When Si on Ga's site next to interstitial O in InGaZnO4 (P2/m) (Ga and Zn ordered in rows, charge +1, on the O site with 1 Ga at 1.94 Å and 3 In at 2.21 to 2.23 Å, atom: Zn with 5 O at 1.94 to 2.41 Å, 3.1 Å from the defect) is calculated with r²SCAN, the ground-state partial charge on zinc from Bader analysis is 1.33 e and the Zn Bader charge variation ΔQ with respect to the perfect lattice is 0.00 e.
We ran r²SCAN on a pair made of a H interstitial defect and a Li substitutional on Zn in zinc(II) oxide (charge 0, atom: Zn with 4 O at 1.96 to 2.00 Å and 1 Li at 2.61 Å, 2.6 Å from the defect) and found that its ground-state partial charge on zinc from Bader analysis is 1.26 e and its Zn Bader charge variation ΔQ with respect to the perfect lattice is -0.01 e.